crystal & space group & case & method & remark & result \\
\hline
NiAl (nickel monoaluminide) & Pm$\bar{3}$m, no. 221 & dissolved Sb, rich limits set by the pure elements or spontaneous vacancies, ignoring other compounds & optB86b-vdW on r²SCAN geometries & the same calculation in r2SCAN missed its lab check; may not be converged with the cell's size; this route is in doubt & equilibrium activation energy of diffusion by Ni vacancies, from its most stable site (Ni-rich) 6.10 eV; equilibrium activation energy of diffusion by Ni vacancies, from its most stable site (Al-rich) 2.91 eV \\
Al$_{3}$Ni$_{2}$ & P$\bar{3}$m1, no. 164 & dissolved Cd, rich limits set by the pure elements or spontaneous vacancies, ignoring other compounds & PBEsol on r²SCAN geometries & the same calculation in r2SCAN missed its lab check; this route is in doubt & equilibrium activation energy of diffusion by Ni vacancies, from its most stable site (Ni-rich) 6.43 eV; equilibrium activation energy of diffusion by Al vacancies, from its most stable site (Ni-rich) 2.69 eV; equilibrium activation energy of diffusion by Ni vacancies, from its most stable site (Al-rich) 2.72 eV; equilibrium activation energy of diffusion by Al vacancies, from its most stable site (Al-rich) 4.16 eV \\